| Formula | Symmetry | System | Theory | Remark | mh* (harmonic average over directions) [m_0] |
|---|---|---|---|---|---|
| tetragonal HfGeO₄ | P4̄m2, tetragonal | - | PBEsol | doubtful | 1.548 |
| cubic MgZnSc₄O₈ | F4̄3m, cubic | - | WC | - | 1.072 |
| K2NiF4-type Ca2SiO4 | I4/mmm | +2% biaxial strain in the (110) plane, other dimensions held | vdW-DF-cx | doubtful | 1.112 |
| tetragonal HfTiO₄ | P4̄m2, tetragonal | - | revPBE | doubtful | 1.270 |
| tetragonal NaBiHf₂O₆ | P4mm, tetragonal | - | PBE | doubtful | 1.880 |
| tetragonal MgGeO₂ | P4mm, tetragonal | - | r2SCAN | doubtful | 1.460 |
| PbSrTi2O6 | P4/mmm | on the lattice of BaSrTi2O6 | PBE | doubtful | 1.512 |
| monoclinic PbGe₂SiO₈ | P2, monoclinic | keeping the SnGe₂SiO₈ lattice | SCAN | doubtful | 2.499 |